First-principles data

## 4H-SiC (P63mc), Mg on Si's site next to interstitial F, 4H polytype, charge -1, C1 but nearly Cs symmetry, local vibrational mode: the 2nd highest of 6 found about its light atoms, mostly of atoms other than the defect's F and Mg
PBEsol at r2SCAN's lattice results
remark: the structure changed as it relaxed; further local modes may be missing; may lie within the host's longitudinal optical band
harmonic wavenumber: 976 cm-1

## beta-Si3N4 (P63/m), Tc on Si's site, charge -2, spin 1/2, about C1 symmetry, nucleus: Si with 4 N at 1.65 to 1.77 Å, 3.06 Å from the atom with the most spin
PBEsol on HSE06 geometries results
remark: the isotropic part lacks core polarization
²⁹Si a$_{iso}$: -50.4 MHz
anisotropic part b of the silicon-29 hyperfine interaction (where A∥ = a + 2b): -1.80 MHz

## amorphous indium gallium zinc oxide with an atomic ratio of In:Ga:Zn = 3:2:1, In atom (bonded to 5 O; 3.33 Å from the defect) at interstitial H (charge -1; as H on metal; nearest metals Ga at 1.7 Å, Ga at 1.9 Å, Ga at 2.8 Å, Ga at 2.9 Å and In at 3.3 Å)
HSE06 on r2SCAN geometries results
remark: such values missed their lab check, which had only other elements; a learned potential made the glass; usually not the lowest form at this charge
¹¹⁵In nuclear quadrupole coupling constant (C_Q): 237 MHz

## aqueous cleavage of the Hf-O bond of Hf(OH)3-OAl(OH)2(H2O) (a cluster model of doped or mixed HfO2) by F⁻, with 3 extra explicit water molecules and 1 M etchant, route where the new group first attaches to the metal
ωB97M-V/C-PCM//B3LYP-D4 results
remark: this method missed its lab check; the metal has fewer neighbors than in many solids, so may react far more easily than its film; the metal may hold too few waters; ωB97M-V's barriers on metals are below measured ones; forms with a further bridge, which can be much lower, were left out
Δ‡G at 25 °C (greatest increase from the reactants or any preceding local minimum): 51.1 kJ mol⁻¹
per-bond log10 TST rate (rate in s⁻¹) for 1 M etchant at T = 25 °C: 3.8

## loss of one I atom from adsorbed CH$_{3}$I to the surface, forming CH$_{3}$* and I*, on Si-terminated Mo$_{5}$Si$_{3}$(110)
harmonic transition-state theory on rev-vdW-DF2 results
remark: this method missed its lab check on barriers
base-10 logarithm of the forward reaction rate constant in s⁻¹ at 200 °C: 5.8
base-10 logarithm of the forward reaction rate constant in s⁻¹ at 300 °C: 7.1
base-10 logarithm of the forward reaction rate constant in s⁻¹ at 400 °C: 8.0
log10 of the site-normalized backward rate constant in s⁻¹ at unit coverages, 300 °C: -6.4
reactive sticking coefficient at 300 °C (log10): -0.9

## amorphous In-Ga oxide (In:Ga = 1:2), O atom (neighbours Ga at 1.83 Å (which has 4 O), In at 2.07 Å (4 O), In at 2.13 Å (6 O)), defect-free, quenched sample 1, 1 eV broadening, energy scale calibrated to ZnO's measured peak
r2SCAN with a full core hole results
remark: such values missed their lab check; a learned potential made the glass
O K-edge onset energy (σ = 0.25 Mb): 532.20 eV
O K-edge absorption centroid position in the 528–548 eV window: 538.30 eV
1st peak energy in O K-XANES (of 2 peaks): 533.7 eV
photon energy of O K-edge absorption peak 2 of 2: 536.8 eV

## clean rhodium (111) surface, ordered monolayer of the phosphonic acid C11H23O3P (R-PO(OH)2 → RPO3H* + ½ H2, R = undec-10-enyl), molecular coverage 3.22 nm⁻², 1 per periodic cell
rev-vdW-DF2 results
remark: this kind of calculation missed its lab check; such changes were mostly too negative
change in work function after coating (Δφ): -1.13 eV

## dissociation of adsorbed cyclo[C(CH$_{2}$CH$_{3}$)(SiI)CHCHCHCH] into adsorbed EtCp and adsorbed SiI on Ni/Si-terminated NiSi(010), with axes b < a < c
harmonic transition-state theory on RPBE//rev-vdW-DF2 results
base-10 logarithm of the forward reaction rate constant in s⁻¹ at 200 °C: 5.1
base-10 logarithm of the forward reaction rate constant in s⁻¹ at 300 °C: 6.8
base-10 logarithm of the forward reaction rate constant in s⁻¹ at 400 °C: 8.0
log10 of the site-normalized backward rate constant in s⁻¹ at unit coverages, 300 °C: 1.3

## Ba-doped rock-salt CaO (8 Ba replacing Ca in 16 formula units), single stress-free SQS, space group P1, pseudocubic axes a ≤ b ≤ c, single-domain response at 0 K and constant strain
r2SCAN+rVV10 with PBEsol's Born charges and ε∞ results
remark: this method missed its lab check
isotropic average of the static dielectric tensor: 26.1
zero-frequency relative permittivity along a: 25.7
b-axis static dielectric constant: 32.3
static permittivity parallel to the c axis: 20.2

## Pd$_{3}$Be (Cmcm, #63)
r2SCAN + SOC results
remark: not checked against measurements
A$_{FS}$ (sum of spin-up and spin-down): 25.3 Å⁻²
average carrier speed at the Fermi level: 6.89 ×10⁵ m/s
Fermi-level DOS per atom: 0.309 states/(eV atom)

## gaseous Cu(NMe2)2, name: bis(dimethylamido)copper
binary-encounter-Bethe (BEB) theory on Hartree-Fock orbitals with an ωB97M-V threshold results
remark: not checked against measurements; its ionization threshold is unsure
⟨σ$_{ion}$ v⟩ for Maxwellian electrons at kT_e = 2 eV: 8.5e-16 m³/s
⟨σ$_{ion}$ v⟩ for Maxwellian electrons at kT_e = 3 eV: 4.8e-15 m³/s
⟨σ$_{ion}$ v⟩ for Maxwellian electrons at kT_e = 5 eV: 2.6e-14 m³/s
⟨σ$_{ion}$ v⟩ for Maxwellian electrons at kT_e = 10 eV: 1.2e-13 m³/s

## InGaZnO$_{4}$ (P2/m, #10), indium-site tungsten adjacent to a zinc antisite on the gallium site (W$_{\mathrm{In}}$–Zn$_{\mathrm{Ga}}$), Ga and Zn ordered in rows, charge +1, spin 1/2, on the In site with 6 O at a mean 2.19 Å, about C1 symmetry, nucleus: In with 6 O at 2.14 to 2.31 Å, 3.34 Å from the atom with the most spin, mean of 2 alike
DD-PBE0 on HSE06 geometries results
¹¹⁵In nuclear quadrupole coupling constant: 224 MHz
spin density integrated over the atom's Voronoi cell: 0.015 electrons

## ordered Hf$_{0.5}$Zr$_{0.5}$O$_{2}$ (Pc, #7), hafnium-site magnesium adjacent to a hydrogen interstitial (Mg$_{\mathrm{Hf}}$–H$_{\mathrm{i}}$), overall spin moment 0 μB when the defect charge is +1, 1 μB when it is 0
DD-r2SCAN results
remark: one charge is never the lowest (negative U); one vibration describes it poorly; such values missed their lab check
effective harmonic phonon energy of the q = +1 potential energy curve in the +1/0 configuration coordinate diagram: 76 meV
effective harmonic phonon energy of the q = 0 potential energy curve in the +1/0 configuration coordinate diagram: 35 meV

## amorphous oxide of In and Ga in the atomic ratio 3:1, O atom (bonded to 3 In and 1 Ga at 1.91 to 2.52 Å), quenched sample no. 8, free of defects
r2SCAN with semicore states results
remark: such values missed their lab check; a learned potential made the glass
¹⁷O QCC (C_Q): -1.93 MHz

## hydroxylated α-Al2O3(0001), with 5.1 terminal OH and 5.1 bridging OH per nm², reaction O-H* + MgCp2 → O-Mg(C5H5)* + CpH (first ligand exchange), 1.37 nm² cell
r2SCAN+rVV10 results
remark: other bonds change too
E$_{HOMO}$ − E$_{vac}$ of the slab after the reaction step with any gaseous product removed: -5.65 eV
lowest unoccupied eigenvalue of the final-state slab (E$_{vac}$ = 0, any gas-phase product removed): -1.59 eV
shift in the cell's dipole toward the vacuum after the step and purge of any gaseous product, referenced to the pre-step surface: 0.58 e Å

## B1 PbSe, oxygen interstitial (O$_{\mathrm{i}}$)
r2SCAN+rVV10 with HSE06 band edges results
remark: a further charge may be stable; a lower state may be missing; this method missed its lab check
highest stable defect charge state: 0.00 e
minimum stable charge q$_{min}$: -2 e